a-InZnO (In:Zn = 1:2), O atom (bonded to 2 In and 2 Zn; 3.10 Å from the defect) at an O vacancy (charge +2; the missing O was bonded to 2 In and 2 Zn; nearest metals Zn at 2.1 Å, Zn at 2.3 Å, In at 2.4 Å, In at 2.4 Å and Zn at 2.8 Å) / LAK on r2SCAN geometries (remark: such values missed their lab check; a learned potential made the glass; includes a lasting rearrangement of the glass) / C_Q(¹⁷O): -3.16 MHz
amorphous Ga-Zn oxide (Ga:Zn = 1:1), O atom (bonded to 2 Ga and 1 Zn; 2.93 Å from the defect) at an O vacancy holding one H (charge +1; as H on metal; the missing O was bonded to 1 Ga and 3 Zn; nearest metals Zn at 1.7 Å, Zn at 2.0 Å, Ga at 2.1 Å, Zn at 2.9 Å and Ga at 3.4 Å) / r²SCAN (remark: such values missed their lab check; a learned potential made the glass) / C_Q(¹⁷O): 5.88 MHz / electric field gradient asymmetry parameter: 0.21